Computed values

DFT-r2SCAN predicts that Pd4Te [Fdd2] has a density ρ of 11.09 g/cc, an E_compound − E_competing phases of 49 meV atom⁻¹, a cohesion energy of 3.92 eV/atom and a Fermi-level density of states of 0.65 per eV per atom. In experiments on Pd4Te (primitive cubic), the density is 11.4 g/cm³ (pycnometry).
DFT-r2SCAN gives LaBa24O25 [R-3m] a density ρ of 6.04 g/cc, an E_compound − E_competing phases of -2 meV atom⁻¹, a cohesion energy of 5.26 eV/atom and a Fermi-level density of states of 0.10 per eV per atom.
DFT-r2SCAN predicts that ZnNi15La47C [Cm] has a density ρ of 6.46 g/cc, an E_compound − E_competing phases of 20 meV atom⁻¹, a cohesion energy of 4.28 eV/atom and a Fermi-level density of states of 0.99 per eV per atom.
r²SCAN+U predicts that Mg6BiYO9 [P21/m] has a density ρ of 4.97 g/cc.
optB86b-vdW gives Mg4CsSbTe3 [P-3m1] a density ρ of 3.87 g/cc and an E_compound − E_competing phases of 39 meV atom⁻¹.
r²SCAN+rVV10 gives Ag3NaGe4Si3S12 [R3c] a density ρ of 3.58 g/cc and a cohesion energy of 3.93 eV/atom.
DFT-r2SCAN gives Al4CuTi7 [Pm] a density ρ of 4.35 g/cc, an E_compound − E_competing phases of 73 meV atom⁻¹, a cohesion energy of 4.54 eV/atom and a Fermi-level density of states of 0.60 per eV per atom.
DFT-r2SCAN predicts that GeB31CN31 [R3m] has a density ρ of 3.66 g/cc, an E_compound − E_competing phases of 140 meV atom⁻¹ and a cohesion energy of 6.69 eV/atom.
r²SCAN+rVV10 gives beta-vanadium pentoxide [P21/m] a density ρ of 3.87 g/cc, an E_compound − E_competing phases of 16 meV atom⁻¹ and a cohesion energy of 5.94 eV/atom. Measurements on V2O5 (Pmmn) find a density of 3.357 g/cm³ and a cohesive energy of 5.56 eV per atom.
DFT-r2SCAN gives Co3ScC [Pm-3m] a density ρ of 6.90 g/cc, an E_compound − E_competing phases of 84 meV atom⁻¹, a cohesion energy of 5.34 eV/atom and a Fermi-level density of states of 0.45 per eV per atom.
DFT-r2SCAN predicts that gadolinium titanium tantalate (GdTiTaO6) [P21/c] has a density ρ of 7.46 g/cc, an E_compound − E_competing phases of -11 meV atom⁻¹ and a cohesion energy of 7.21 eV/atom.
DFT-r2SCAN gives HfIn2O5 [Cmcm] a density ρ of 7.09 g/cc, an E_compound − E_competing phases of 75 meV atom⁻¹ and a cohesion energy of 5.68 eV/atom.